| compound | symmetry | method | unscreened Drude plasma energy [eV] | lowest bare plasma energy over all polarisations [eV] | energy of the lowest plasmon mode [eV] | solar energy absorption of an opaque layer [%] | daylight transmittance of a 10 nm film [%] | bandwidth of hyperbolic dispersion [eV] |
|---|---|---|---|---|---|---|---|---|
| Ba2RhIrGa6 | C2/m | DFT (r2SCAN) | 1.91 | 1.82 | 12.32 | 48 | 19 | 0.00 |